Calculated properties

Cl_Ti at the coincidence-site interface between C54 TiSi2(001) and wz-AlN(000-1) terminated by N, 1 solute atom/0.79 nm², supercell matching 4:9 surface cells, rotation θ = 0.1°, ε(AlN) = 2.5%, 1.9%, with a < b < c by r2SCAN (remark: this method missed its lab check; an idealized interface, with no sites tried inside the AlN; may depend strongly on the coverage; the conductor would break within itself first; the fracture surfaces are metastable) -> Rice-Wang change in work of separation per solute atom, solute on the TiSi2 fracture surface (negative if embrittling) -4.45 eV, areal change in work of separation caused by the solute (negative if embrittling), solute on the TiSi2 fracture surface -0.91 J/m2
diamond (C), Ge_C–C_i center, charge -1, spin 1/2, about Cs symmetry, nucleus: C with 4 C at 1.44 to 1.60 Å, 2.26 Å from the atom with the most spin, mean of 2 alike by HSE06 -> A_iso(¹³C) 33.1 MHz, dipolar ¹³C hyperfine coupling constant T (A∥ = a_iso + 2T) 3.40 MHz, site spin magnetisation (Voronoi-cell integration) 0.028 electrons, integrated s spin density inside the atomic PAW sphere 0.005 electrons, integrated p spin density inside the atomic PAW sphere 0.015 electrons
the reaction AlH(CH3)Cl* → AlH(CH3)* + Cl* on Al/Cu-terminated θ-CuAl2(101) by rev-vdW-DF2 (remark: this method missed its lab check) -> reaction barrier measured from the adsorbed reactant 0.15 eV, ETS − E(gas-phase reactant) -1.31 eV
HfZrO4 (Pc), Sc_Hf–H_i center, polar orthorhombic phase, Hf and Zr in alternate (001) planes, charge +1, spin 1/2, about C1 symmetry, nucleus: O with 2 Hf at 2.02 to 2.23 Å and 1 Zr at 2.17 Å, 2.57 Å from the atom with the most spin by r2SCAN on HSE06 geometries -> ¹⁷O NQCC 1.93 MHz, site spin magnetisation (Voronoi-cell integration) 0.118 electrons
SnS-type Janus monolayer Ge2SSe having Ge–S atoms on the top face and Ge–Se atoms on the bottom face, undistorted form, lattice and atoms fully relaxed by r2SCAN (remark: not checked against measurements; the gap closes away from the polar form, so it's sensitive to the k-mesh) -> energy relative to the polar phase 251.48 meV per 4-atom cell
H-passivated AlN(0001), except at the reaction site, reaction H2(g) + C2H5* → H* + C2H6(g) (exchange with a surface group; the molecule's H atom bonds to the surface group's C atom, and the rest of the molecule stays on the surface) at a surface Al atom, 75% H coverage of the top-layer atoms, H bonded to a neighbouring Al, lateral cell area 1.00 nm² by HSE06-D3(BJ)//r2SCAN+rVV10 (remark: not checked against measurements) -> reaction energy from separated reactants to separated products 0.33 eV, reaction energy at the most stable site found, from separated reactants to separated products 0.17 eV
β-Si3N4(0001) with NH2 and NH coverages of 6.0 and 6.0 nm⁻², band of the bend of NH bonded to two Si (the higher in wavenumber of 2 such; one mode per cell) at the reacting site after the step Ru(chd)(CO)3 → Ru(chd)(CO)2* + CO (chd = 1,3-cyclohexadiene), cell area 1.5 nm² by PBEsol (remark: not checked against measurements; the product may have lower forms) -> IR intensity per cell from the dynamic dipole normal to the surface 8.1 km/mol
gas-phase dissociative ionization e⁻ + RhCp(vtms) → Rh(vtms) + Cp⁺ + 2 e⁻, vtms: vinyltrimethylsilane by PBE0-D3(BJ)//ωB97X-D3(BJ) (remark: not checked against measurements) -> 0 K thermochemical limit for the reaction 11.75 eV
layered hexagonal (held flat) Al0.67Sc0.33N with Y on 16.7% of the cation sites, clamped to the wurtzite phase's (0001) plane at +2% biaxial strain, one quasi-random Al24Sc16Y8N48 cell by r2SCAN+rVV10 -> effective coordination number of nitrogen 3.9, average bond length of N 2.024 Å
Sb-doped 2H-WSe2 (P63/mmc) with 2.08% of Se sites substituted (6.7×10²⁰ cm⁻³), bulk layered compound, periodic impurities in the neutral charge state, lattice vectors from r2SCAN+rVV10 before doping, SOC off by HSE06 on r2SCAN+rVV10 geometries (remark: this method missed its lab check; the sampled k-points may miss some valleys) -> optical effective mass of the valence-band holes 0.843 m₀, intraband plasma frequency 1.05 eV
H-terminated Si(110) (one H per surface Si) after addition of 4.8 HCl per nm², recoil ejection of SiHCl2 from the surface, 4.862 eV of recoil energy imparted along the outward normal to the entire SiHCl2 moiety, attached via 1 Si–Si bond with its Si lying 1.91 Å beneath the topmost atom, 1.25 nm² simulation cell, 0 K, single run by r2SCAN molecular dynamics (remark: may be off, as the trajectory didn't conserve energy well) -> pull-back force on SiHCl2 at 18.39 fs 1.65 eV/Å, pull-back force on SiHCl2 at 35.99 fs 1.94 eV/Å, pull-back force on SiHCl2 at 55.79 fs 1.93 eV/Å, pull-back force on SiHCl2 at 82.19 fs 1.88 eV/Å, pull-back force on SiHCl2 at 117.39 fs 1.77 eV/Å, pull-back force on SiHCl2 at 299.99 fs 0.04 eV/Å
In2O3 with an amorphous structure, O atom (bonded to 4 In; 3.84 Å from the defect) at interstitial H (charge -1; as H on metal; nearest metals In at 1.9 Å, In at 2.0 Å, In at 2.8 Å, In at 3.3 Å and In at 3.6 Å) by r2SCAN (remark: such values missed their lab check; a learned potential made the glass; usually not the lowest form at this charge) -> ¹⁷O quadrupolar coupling constant C_Q 1.71 MHz, quadrupole asymmetry parameter η 0.10
OH-terminated anatase TiO2(001) (4.7 terminal OH nm⁻²), C atom (in C11H24HfN3; bonded to 3 H and N; one of 6 alike) of reacted HfCp(NMe2)3 (turned into C11H24HfN3 (with H from the slab, on O)), adsorbate coverage of 0.78 per nm² by r2SCAN ΔSCF on r2SCAN+rVV10 geometries (remark: not checked against measurements; the real surface's full reconstruction is left out; other products may be lower) -> ΔBE(C 1s) vs. C bonded to 3 H and 1 N in HfCp(NMe2)3(g) -0.17 eV, initial-state C 1s CLS (ref.: C bonded to 3 H and N in gas-phase HfCp(NMe2)3) 0.67 eV
rearranged amorphous SiO2 surface with free OH at an adsorbed HF coverage of 1.4 nm⁻², 1.45 nm² surface cell by r2SCAN+rVV10 (remark: a rebuilt layer, which a real surface needn't reach; one patch of a glass that a learned potential made) -> avg. Bader partial charge, added F on 1 Si -0.86 e, mean length of the F-Si bonds formed by added F with Si coordination number 1 1.568 Å
bare RuAl (110) substrate, C atom (bonded to H and 2 C, and to Ru and Al of the surface) of intact adsorbed CoCp2, adsorbate coverage of 1.00 per nm² by PBEsol ΔSCF on r2SCAN+rVV10 geometries (remark: its lab check passed, but had no case like this; partly dissociated, with a bond stretched by over 18%; may be in another magnetic state; at best metastable, as a reacted form is lower) -> BE(C 1s) relative to the Fermi edge with single-line experimental calibration 284.23 eV
Si2Cl6 on CO-covered, Si-terminated Mo3Si(110) (CO coverage 3.0 nm⁻²), surface cell area 1.35 nm² by rev-vdW-DF2 (remark: this method missed its lab check on clean surfaces) -> Ead (negative = bound) -0.67 eV
gas-phase ligand exchange Pt(acac)2 + SiH2I2 → Pt(acac)I + SiH2IOC(CH3)(CHC(CH3)(O)), acac: acetylacetonate by PBE0-D3(BJ)//ωB97X-D3(BJ) (remark: not checked against measurements) -> ΔHr(T = 298 K) 81.4 kJ/mol
Cu diffusion along the coincidence interface of Ru(0001) with Al-terminated α-Al2O3(0001), domain-matched at 3:1 surface unit cells, 30° twist, Al2O3 carrying strains of -1.6% and -1.6% by PBEsol (remark: the same calculation in r2SCAN missed its lab check; an idealized interface; the cell's two interfaces act on each other across the thin layer) -> [2-1-10] diffusion activation energy, migration plus any defect formation 3.50 eV, [01-10] diffusion activation energy, migration plus any defect formation 3.50 eV
C-type Y2O3, Si_Y–Vac_O center, charge -3, C1 symmetry, atom: the defect's Si, with 1 O and 4 Y as neighbours by r2SCAN -> largest wavenumber from the one-atom partial Hessian (rest of the lattice frozen) 438 cm^-1, single-atom vibrational frequency along the axis of intermediate stiffness with all other atoms frozen 230 cm^-1, single-atom vibrational frequency in the softest direction with all other atoms frozen 201 cm^-1
amorphous multicomponent oxide with In, Ga and Zn cations in a mole ratio of 5:1:3, O atom (bonded to 4 In at 2.09 to 2.29 Å) (the lower in coupling of 2 such), undefected host, quenched structure no. 6 by LAK on r2SCAN geometries (remark: such values missed their lab check; a learned potential made the glass) -> ¹⁷O quadrupolar coupling constant C_Q 1.47 MHz
short-circuited Ru(0001)/Pca2_1-ZrO2(111)/Ru(0001) heterostructure, 6 cation planes thick, hcp Ru strained to fit the film, abrupt single-domain model, polarization counted from cubic fluorite, with 1/2 O removed and 1/2 N added for each outermost cation at its top interface, polarized away from the top interface by PBEsol on r2SCAN+rVV10 geometries (remark: the same calculation in HSE06 missed its lab check) -> electron barrier height for polarization directed away from the interface 1.31 eV, φBn at the interface where P points from the film into the electrode 1.59 eV, hole injection barrier at the electrode from which the polarization points away 2.50 eV, φBp at the interface where P points from the film into the electrode 2.23 eV
Ni in fcc Al (at the Σ3 (112)[1-10] STGB), solute in interstitial positions, 1.28 per nm² of boundary area by r2SCAN (remark: the solute changed the boundary's structure) -> minimum Ni-Al distance 2.35 Å, dilation normal to the GB plane relative to the clean GB 0.01 Å
B1-phase GaN with Mg occupying 8.33% and Ge occupying 8.33% of cation sites, relaxed lattice parameters and positions (zero stress), one Ga40Mg4Ge4N48 SQS, no configurational averaging by PBEsol (remark: the same calculation in HSE06 missed its lab check) -> calculated band gap Eg (counting any defect levels) 0.75 eV
ZrSi2 (Cmcm), interstitial O (O_i) diffusion, along [100], the fastest diffusion direction, p(H2O) = p(H2) = 1 bar, assuming a dilute solution and no compound formation by r2SCAN+rVV10 + harmonic transition-state theory on rescaled r2SCAN geometries and vibrations (remark: not checked against measurements; an unconverged hop may be higher) -> log10 P (permeability in atoms/m/s, T = 100 °C) -0.8, log10 P (permeability in atoms/m/s, T = 400 °C) 8.6, log10 P (permeability in atoms/m/s, T = 800 °C) 13.1